DFT results

| formula | system | method | remark | result |
|---|---|---|---|---|
| film of cubic SrN2O6(111) on hexagonal GaS(0001) | - | r2SCAN+rVV10 with HSE06 band edges | - | ΔEv (SrN2O6 relative to GaS) -3.64 eV; ΔEc (SrN2O6 relative to GaS) -0.13 eV |
| Ni2In3/diamond(110) Schottky junction | - | DFT (r2SCAN) | - | γ_int 4.50 J/m2 |
| Ga(010)/BaO-terminated cubic perovskite-type BaZrO3(001) | - | r2SCAN+rVV10 | - | interfacial spacing d 2.34 Å |
| fluorite CaF2(110) grown on cubic FeCo(110) | - | r2SCAN+rVV10 | this method missed its lab check | out-of-plane static εr of the film 6.93 |
| Sr(111) on HfN(001) (rock salt structure) | - | r2SCAN+rVV10 | - | ideal work of separation (W_sep) 1.07 J/m2; min(W_sep, 2γ_metal) 0.86 J/m2; Young contact angle θY 0 deg; interfacial spacing d 2.89 Å |
| amorphous Nb0.8Mg0.2O1.6N0.4 gate dielectric on GaN | - | r2SCAN with hybrid band edges | a learned potential made the glass; this method failed a lab check: barrier for electrons | CBO (barrier for electrons) 0.618 eV |
| film of zinc-blende ZnTe(110) on tetragonal CuGaTe2(110) | - | r2SCAN+rVV10 with HSE06 band edges | - | ΔEv (ZnTe relative to CuGaTe2) -0.41 eV |
| crystalline Hf3NbN4/amorphous HfO2 interface, interfacial oxygen 4.5 nm⁻² | - | DFT (r2SCAN) | a learned potential made the glass | work function of the separated electrode 5.683 eV |
| interstitial Na at the SiO2/Si(110) interface, abrupt model | at a coverage of 0.8 × 10¹⁴ atoms cm⁻² | DFT (r2SCAN) | an idealized interface; this method failed its lab check | interfacial segregation energy (Si bulk reference) -2.82 eV |
| amorphous La0.6Ga0.4O1.5 gate dielectric on GaN | - | r2SCAN with hybrid band edges | a learned potential made the glass; this method failed a lab check: barrier for electrons | CBO (barrier for electrons) 1.416 eV |
| tetragonal Zr2Si(001) grown on cubic Ag2O(100) | - | r2SCAN+rVV10 | - | shortest interatomic distance across the interface 2.05 Å |
| amorphous Al0.7Ga0.3O1.09N0.27 gate dielectric on InAs | - | r2SCAN with hybrid band edges | a learned potential made the glass; this method failed its lab check | CBO (barrier for electrons) 2.385 eV; VBO (barrier for holes) 2.309 eV |